Simulation summary

Calculations on H2 adsorbed on amorphous HfO2 with 6.7 OH per nm², carrying the product of O-H* + RuO4 → O-RuO3(OH)* (in-plane cell area 1.19 nm²) with transition-state theory on r2SCAN+rVV10 (remark: not checked against measurements; one patch of a glass that a learned potential made) yield an Arrhenius activation energy for molecular desorption (250 °C) of 0.03 eV, a log10(ν$_{des}$ / s⁻¹) for desorption of the intact molecule at 250 °C of 12.7, a log10 of the molecular desorption rate constant in s⁻¹ at 150 °C of 12.2, a log10 of the molecular desorption rate constant in s⁻¹ at 250 °C of 12.3, a log10 of the molecular desorption rate constant in s⁻¹ at 350 °C of 12.4 and a log10 of the molecular desorption rate constant in s⁻¹ at 450 °C of 12.4.

With RPBE ΔSCF on r2SCAN+rVV10 geometries, we obtain for a surface Ir atom (bonded to H and 9 Ir, and to Si of the adsorbate; 0.2 Å above the adsorbate-free surface's top heavy atom; one of 2 alike) beside reacted SiH3 (split into SiH (on Ir) and 2 × H (on Ir)) on bare Ir(111) (coverage 0.98 per nm²) (remark: its lab check passed, but had no case like this; other products may be lower) an Ir 4f7/2 core-electron binding energy (CEBE) from E$_F$ on a scale anchored to one measured line of 60.74 eV and a XPS chemical shift of Ir 4f7/2 from the substrate component of -0.07 eV.

Calculations on the reaction [CHO2]* + Mo(CO)6 → [CHO2]Mo(CO)5* + CO at a full inhibitor layer of HCOOH (bound by HCOOH + OH* → CHO2* + H2O; 4.1 per nm²) on a-SiO$_2$ slab with 4.1 surface OH per nm² (in-plane cell area 1.45 nm²) with optB88-vdW//r2SCAN+rVV10 (remark: not checked against measurements; one patch of a glass that a learned potential made; the slab has a lower form) yield a reaction energy from the separated reactants to the adsorbed products of 0.12 eV and a reaction energy from the separated reactants to the separated products of 0.37 eV.

With ωB97M(2)//PBE0-D3(BJ), we obtain for the gas-phase reaction Ba(OtBu)2 → Ba(OtBu) + OtBu (remark: not checked against measurements) a bond dissociation enthalpy at 298 K of 389.1 kJ mol⁻¹.

Calculations on Cu interstitial at the 90° Shockley partial dislocation in Si [Fd$\bar{3}$m] (Burgers vector 1/6⟨112⟩, line along ⟨110⟩, glide plane (111), core structure: glide set, with the double-period reconstruction, one defect per 15.4 Å of line) with r2SCAN meta-GGA (remark: this method missed its lab check) yield a binding energy to the dislocation (positive = attractive) at a Fermi level 0.07 eV above the VBM of 0.39 eV and a binding energy to the dislocation (positive = attractive) at a Fermi level 0.59 eV above the VBM of 0.39 eV.

With DFT (PBEsol), we obtain for interstitial Cu (Cu$_{i}$) in α-Al$_2$O$_3$ (defect charge of +1) a d_Cu–O (6 nearest O) of 2.06 Å and a d_Cu–Al (2 nearest Al) of 2.19 Å.

Calculations on a N–vacancy defect pair (N$_{C}$–V$_{C}$) in 4H-SiC [P6$_3$mc] (4H polytype, charge 0, spin 1/2, on the hexagonal site of C and the quasi-cubic site of C, about Cs symmetry, nucleus: Si with 3 C at 1.88 to 1.92 Å and 1 Si at 2.63 Å, with the most spin, mean of 2 alike) with r2SCAN on HSE06 geometries (remark: the isotropic part lacks core polarization) yield a Fermi-contact hyperfine coupling a for silicon-29 of -235 MHz and a b(²⁹Si) (A∥ = a + 2b) of -29.4 MHz.

Calculations on an unsupported slab model of β-Ga$_2$O$_3$(010) built from 10 cation layers of the C2/m crystal (Miller indices referred to a 12.2 × 3.0 × 5.8 Å cell, 4 H$_2$O adsorbed per 69 Å² surface cell on each side) with r2SCAN on r2SCAN+rVV10 geometries (remark: not checked against measurements) yield an energy relative to the bulk β (C2/m) phase and free H2O at 0 K of 7.6 meV per cation.

With ωB97M-V/C-PCM//B3LYP-D4, we obtain for the aqueous cleavage of the Si-O bond of SiH-O at a corner of the cage Si4O6, whose other corners bear H (a cluster model of hydrogen silsesquioxane) by HF (associative pathway, 3 additional explicit waters, etchant concentration 1 mol/L) (remark: this method missed its lab check; the change with temperature is unreliable) a base-10 logarithm of the per-bond Eyring rate in s⁻¹ at 80 °C and an etchant concentration of 1 mol L⁻¹ of 5.1.

With vdW-DF2, we obtain for fluorine adatom on a clean tungsten (110) surface (surface coverage 0.88 /nm²) a d$_{min}$(F_ads-W_surf) of 2.19 Å.

Calculations on a C atom (bonded to 3 H and C; 4.0 Å above the adsorbate-free surface's top heavy atom) of intact adsorbed iPrOH on clean NiAl(110) (at a coverage of 1.08/nm²) with r2SCAN ΔSCF on r2SCAN+rVV10 geometries (remark: not checked against measurements; the hole is probably overscreened in this small cell; a charge-transfer final state, so the main line may lie higher) yield a core-level C 1s binding-energy shift (relative to C bonded to 3 H and C in gaseous iPrOH, after adding the adsorbate-free surface's work function) of 0.29 eV and a final-state (screening) part of the C 1s shift (relative to C bonded to 3 H and C in gaseous iPrOH, after adding the adsorbate-free surface's work function) of -1.47 eV.

Calculations on Cl at the Σ13 (510)[001] symmetric tilt grain boundary in fcc Cu (substituting for Cu 0.8 Å from the boundary plane, one solute atom per 0.98 nm²) with r2SCAN meta-GGA (remark: this method missed its lab check) yield an energy of the segregated solute minus that of the solute on a substitutional site in bulk Cu of -1.40 eV.

With r2SCAN meta-GGA, we obtain for an In atom (neighbours O at 2.03, 2.11 and 2.18 Å; H at 1.77 Å; nearest metal In at 3.06 Å; 1.77 Å from the defect) at an O vacancy holding one H (charge 0; as H on metal; the missing O was bonded to 3 In; nearest metals In at 2.1 Å, In at 2.1 Å, In at 2.2 Å, Zn at 2.9 Å and Ga at 3.5 Å) in InGaZnO$_4$ quenched into the amorphous state at 3 K ps⁻¹ (remark: a learned potential made the glass; it may ionize in a larger cell; this form is never the stable one in HSE06) a site-projected s spin magnetisation (PAW sphere) of 0.014 electrons, an atomic p spin population (PAW sphere) of 0.026 electrons and an atomic d spin population ρ$_d$ within the PAW radius of 0.010 electrons.

Calculations on the gas-phase oxidative addition of SiH$_2$Cl$_2$ to [Rh(acac)(cod)] to give [RhH(SiHCl$_2$)(acac)(cod)] (acac: acetylacetonate, cod: 1,5-cyclooctadiene) with ωB97X-D3(BJ) yield a Hirshfeld stockholder charge of the first reactant's rhodium atom of 0.34 e, a d(Si–H) of the reacting bond in the second reactant of 1.47 Å, a Mayer bond order of the reacting Si-H bond in the second reactant of 0.94 and a Si Hirshfeld charge (reactant 2) of 0.35 e.

Calculations on MoCl5 adsorbed on a full inhibitor layer of butanal (bound by butanal → C4H7O* + ½ H2; 5.6 per nm²), less one molecule per cell, on clean TiN(100) (in-plane cell area 1.78 nm²) with r2SCAN+rVV10 (remark: its electronic state is in doubt; the adsorbed precursor is ionized, so this holds only at about one per cell) yield a d(Cl_mol···H_inh), shortest of 2.61 Å, a height of the precursor Mo atom above the topmost heavy atom of the undisturbed layer of 0.2 Å and a net Bader charge of the adsorbed molecule of -0.80 e.

Calculations on the gas-phase dissociative ionization e⁻ + SiH3(Me-amd) → SiH3⁺ + Me-amd + 2 e⁻ (Me-amd: N,N'-dimethylacetamidinato) with ωB97M-V//ωB97X-D3(BJ) (remark: not checked against measurements) yield a reaction threshold energy from thermochemistry at 0 K of 11.92 eV.

With HSE06 hybrid DFT, we obtain for a vacancy of Ge next to a vacancy of Ge in diamond-cubic Ge [Fd-3m] (at the measured lattice, charge -2, spin 1, about C2h symmetry, nucleus: Ge with 3 Ge at 2.49 to 2.51 Å, 3.35 Å from the atom with the most spin, mean of 2 alike) (remark: the ground state is unsure; probably depends on the cell's size; the isotropic part lacks core polarization) a smallest-magnitude principal value of the ⁷³Ge hyperfine tensor of -61.6 MHz, an intermediate-magnitude principal value of the ⁷³Ge hyperfine tensor of -61.9 MHz and a ⁷³Ge principal hyperfine coupling constant (largest in magnitude) of -67.8 MHz.

With optB88-vdW//rev-vdW-DF2, we obtain for the surface reaction CH$_3$OH(ads) → CH$_2$OH(ads) + H(ads) on the Mo/N-terminated (001) plane of β-Mo$_2$N (remark: not checked against measurements; the program warned about an electronic state) a reaction energy E$_{rxn}$, non-interacting separate adsorbates of -0.11 eV.

Calculations on the reaction O-[C5H13O2Si]* + MoO2Cl2 → O-MoOCl2(O[C5H13O2Si])* at a full inhibitor layer of trimethoxy(propyl)silane (bound by Si(nPr)(OMe)3 + H* → SiC5H13O2* + CH4O; 2.0 per nm²), less one molecule per cell, on a-TiO$_2$ slab with 4.1 surface OH per nm² (in-plane cell area 1.46 nm²) with optB88-vdW//r2SCAN+rVV10 (remark: not checked against measurements; from a constrained structure, not a true saddle; one patch of a glass that a learned potential made) yield a ΔE$_{TS}$ (vs. separated reactants) of -0.17 eV and an activation barrier relative to the adsorbed state of 1.04 eV.

With DFT-LDA, we obtain for Ruddlesden-Popper Sr4Ti3O10 with 2 La for Sr and 2 Al for Ti in 2 formula units (lowest arrangement found, stress-free, space group P1, the ideal Ruddlesden-Popper cell's axes a ≤ b, single domain at 0 K and fixed strain) (remark: the same calculation in r2SCAN+rVV10 missed its lab check; functionals disagree on whether it's polar; the cell is polar, so this may be a frozen ferroelectric's response; its symmetry isn't settled) a large-signal permittivity along b over ±1 MV/cm of 47.9, a ΔP$_b$ at 1 MV/cm (stiffer polarity) of 4.15 μC cm⁻², an energy-storage density W at E = 1 MV/cm (E ∥ b, stiffer polarity) of 2.05 J/cm³, a P(1 MV/cm) − P(0) along the softer sense of b of 4.16 μC cm⁻² and an energy stored per unit volume in a 1 MV/cm field along the softer of the ±b directions of 2.06 J/cm³.

With ωB97M-V//r2SCAN+rVV10, we obtain for the reaction N-H* + SiMe2(nOct)(NMe2) → N-SiMe2(nOct)* + HNMe2 (SiMe2(nOct)(NMe2) = (dimethylamino)dimethyl(octyl)silane) on amorphous Si3N4 with 4.3 NH2 and 4.3 NH per nm² (2.33 nm² cell) (remark: r2SCAN+rVV10 missed its lab check on barriers; its edge-sharing tetrahedra may be unusually reactive; one patch of a glass that a learned potential made; the slab has a lower form) an activation barrier relative to the adsorbed state of 1.56 eV and a ΔE$_{TS}$ (vs. separated reactants) of 0.34 eV.

Calculations on t-Hf$_{0.5}$Zr$_{0.5}$O$_2$ (space group P42/nmc) co-doped with 3.12% La and 3.12% Sc on cation sites plus 1.56% compensating V_O per O site (zero external stress, random alloy modelled by one Hf$_{15}$Zr$_{15}$LaScO$_{63}$ SQS) with HSE06 hybrid DFT (remark: the same calculation in r2SCAN+rVV10 missed its lab check; the tetragonal cell is distorted, and is tetragonal only on average) yield a ⟨ε^S⟩, static relative permittivity of 31.6, a smallest principal component of the clamped static dielectric tensor of 19.7, an intermediate principal clamped static permittivity ε^S of 34.8 and a largest principal low-frequency dielectric constant, clamped (fixed strain) of 40.4.

With PBEsol ΔSCF on r2SCAN+rVV10 geometries, we obtain for a C atom (in C6H15O3Si; bonded to 2 H, O and C; one of 3 alike) of reacted Si(OEt)4 (split into C6H15O3Si (on Mo and O) and C2H5O (on Mo)) on O-covered Mo(110) (0.50 ML, threefold sites, 2×1) (at a coverage of 0.89/nm²) (remark: not checked against measurements; other products may be lower; the hole is probably overscreened in this small cell) a core-level C 1s binding-energy shift (relative to C bonded to 2 H, O and C in gaseous Si(OEt)4, after adding the adsorbate-free surface's work function) of -0.17 eV.

Calculations on a Ga atom (bonded to 5 O; to 4 O without the defect; 2.67 Å from the defect) at interstitial H (charge -1; as a hydroxyl; nearest metals Zn at 2.4 Å, Zn at 2.4 Å, Zn at 2.6 Å, Ga at 2.7 Å and Ga at 2.8 Å) in amorphous indium gallium zinc oxide with an atomic ratio of In:Ga:Zn = 1:3:6 with r2SCAN meta-GGA (remark: not checked against measurements; a learned potential made the glass; metals trap two of the electrons, and in HSE06 such forms are almost never as stable as charge +1; includes a lasting rearrangement of the glass; without the cell's charged background, about 0.2 eV higher per unit of positive charge; with the core hole its sign may differ) yield a ΔE$_B$(Ga 1s, initial state) with respect to the pristine-film Ga average of -0.13 eV and a Ga 1s binding energy shift in the initial-state approximation, relative to the same atom without the defect of -0.08 eV.

Calculations on gaseous Nb(OH)3 (name: trihydroxoniobium) with CCSD(T)//ωB97X-D3(BJ) (remark: not checked against measurements; a ground state's spin is unsure; spin-contaminated) yield an adiabatic electron affinity (AEA) of 0.42 eV.

With ωB97M-V//r2SCAN+rVV10, we obtain for the reaction O-H* + Ru(EtCp)2 → O-Ru(EtCp)* + EtCpH (Ru(EtCp)2 = bis(ethylcyclopentadienyl)ruthenium) at a full inhibitor layer of bis(dimethylamino)dimethylsilane (bound by SiMe2(NMe2)2 + H* → SiC4H12N* + C2H7N; 2.3 per nm²), less one molecule per cell, on hydroxylated monoclinic ZrO2(-111), with 4.5 bridging OH per nm² (1.33 nm² cell) (remark: not checked against measurements) a ΔE$_{TS}$ (vs. separated reactants) of 1.75 eV, an activation barrier relative to the adsorbed state of 3.09 eV, an inhibitor-induced shift in transition-state energy (inhibited minus uninhibited surface, each at its best site) of 0.74 eV, a reaction energy from the separated reactants to the adsorbed products of 0.85 eV and a reaction energy from the separated reactants to the separated products of 1.05 eV.

Calculations on Pd_3/ML-MoS$_2$ (ML = monolayer) (putative global minimum, unreacted with the surface) with DFT (PBEsol) (remark: the same calculation in r2SCAN+rVV10 missed its lab check) yield a per-atom dissociation energy of the supported cluster into isolated adatoms of 0.16 eV, a ΔE for detaching one adatom to infinite separation on the surface of 0.36 eV, an excess energy per atom relative to the bulk metal of 1.50 eV and an average binding energy per atom of the supported cluster, free-atom reference (positive = bound) of 2.95 eV.

With r2SCAN-D4//ωB97X-D3(BJ), we obtain for the gas-phase dissociative ionization e⁻ + TeMe(SH) → Te(SH)⁺ + CH3 + 2 e⁻ (remark: not checked against measurements; a ground state's spin is unsure) a reaction threshold energy from thermochemistry at 0 K of 10.42 eV.

Calculations on gaseous MoCp2(OMe) (name: bis(cyclopentadienyl)(methoxo)molybdenum) with ωB97X-D3(BJ) yield a shortest central atom–ligand distance d(Mo–C) of 2.256 Å, a maximum Mo–C distance (central atom to ligand) of 2.346 Å, a Mo–O separation of 1.977 Å, a θ(Cp-Mo-Cp) of 144 ° and an angle subtended at Mo by the cyclopentadienyl ring centre and the O atom of 108 °.

Calculations on SiCl2 adsorbed on bare RuAl(110) (coverage 1.00 per nm², intact) with vdW-DF2 (remark: at best metastable, as a reacted form is lower in r2SCAN+rVV10) yield a d$_{min}$(Si_ads-Ru_surf) of 2.42 Å.

Calculations on the ScCl$_2$ + I⁺ + 2e⁻ channel in the electron ionization of gas-phase ScCl$_2$I with B2GP-PLYP-D3(BJ)//ωB97X-D3(BJ) (remark: not checked against measurements; includes a large, rough spin-orbit shift) yield a reaction threshold energy from thermochemistry at 0 K of 14.17 eV.

With RPBE ΔSCF on r2SCAN+rVV10 geometries, we obtain for an F atom (bonded to C; one of 3 alike) of intact adsorbed CF3COOH on Ru(0001) (clean surface) (at a coverage of 0.99/nm²) (remark: its lab check passed, but had no case like this) a F 1s core-electron binding energy (CEBE) from E$_F$ on a scale anchored to one measured line of 687.03 eV.